Calculated properties

r2SCAN+rVV10 + harmonic transition-state theory on rescaled r2SCAN geometries and vibrations gives boron diffusing interstitially in NbAl3 (niobium trialuminide) [I4/mmm, No. 139] (near-isotropic diffusion, value for the slowest direction) (remark: not checked against measurements) a log₁₀ D (D in m²/s) at 100 °C of -37.5, a log₁₀ D (D in m²/s) at 400 °C of -23.0, a log₁₀ D (D in m²/s) at 800 °C of -16.5, an activation energy for diffusion from the Arrhenius slope at 400 °C of 2.41 eV and a base-10 logarithm of the Arrhenius prefactor for diffusion in m²/s at 400 °C of -4.9.
r²SCAN predicts that an O atom (bonded to 3 In and 1 Ga; 2.98 Å from the defect) at interstitial H (charge +1; as a hydroxyl; nearest metals In at 2.4 Å, In at 2.6 Å, In at 2.7 Å, In at 2.8 Å and In at 3.1 Å) in amorphous In-Ga-Zn oxide (In:Ga:Zn = 10:1:1) (remark: not checked against measurements; a learned potential made the glass; without the cell's charged background, about 0.2 eV higher per unit of positive charge; with the core hole its sign may differ) has an initial-state contribution to the O 1s binding energy shift from the average over O atoms in the defect-free film of 0.55 eV and an initial-state oxygen 1s core-electron binding energy minus that of the same atom without the defect of 0.18 eV.